formula & space group & system & functional & remark & result \\
\hline
YN & P63/mmc & - & HSE06+SOC & - & relaxation-time-normalized electrical conductivity of the undoped crystal at 900 K 0.00016 ×10¹⁸ per Ω m s \\
MoCoP$_{2}$ & P6$_{3}$/mmc & - & r2SCAN meta-GGA & - & resistivity ρ at 300 K 27.0 μΩ cm \\
Sn$_{2}$TeS$_{3}$ & C2/m & - & r2SCAN and r2SCAN+rVV10 & - & highest longitudinal-optic (LO) polar mode frequency 324 1/cm \\
La$_{4}$SiO$_{8}$ & Pnma & 300 K & r2SCAN meta-GGA & - & κ$_{L}$ ∥ a (within one 100 nm grain) 1.3 W m⁻¹ K⁻¹; κ$_{L}$ ∥ b (within one 100 nm grain) 1.9 W m⁻¹ K⁻¹; grain-interior phonon thermal conductivity parallel to c at 100 nm grain size 2.3 W m⁻¹ K⁻¹ \\
calcium peroxide & Pna2$_{1}$ & - & r2SCAN meta-GGA & The zero-point shift is larger than 1.5 eV, far beyond any that we have tested, so it's doubtful & average static dielectric constant 8.7; mean energy ⟨ħω⟩ of the polar phonon modes 57 meV; mean phonon energy 42 meV \\
Ba2ZrTaS6 & P21/c & holes & HSE06+SOC & - & thermoelectric power at 900 K and a carrier density of 1e+18 cm⁻³ -27 μV/K; thermoelectric power at 900 K and a carrier density of 1e+19 cm⁻³ -27 μV/K; thermoelectric power at 900 K and a carrier density of 1e+20 cm⁻³ -28 μV/K; thermoelectric power at 900 K and a carrier density of 1e+21 cm⁻³ -35 μV/K \\
Cd$_{3}$ZnTe$_{4}$ & I-42m & - & r2SCAN meta-GGA & - & temperature coefficient of the conduction band edge at 300 K (fixed lattice) -0.13 meV/K; ZPR_c at fixed lattice constants -14 meV; CBM renormalization at 300 K without thermal expansion -47 meV \\
MgZn$_{2}$As$_{2}$ & P-3m1 & - & HSE06+SOC & - & intrinsic carrier concentration at 300 K 1.8e+14 cm⁻³; intrinsic carrier concentration at 600 K 1.6e+17 cm⁻³; intrinsic carrier concentration at 900 K 2.1e+18 cm⁻³ \\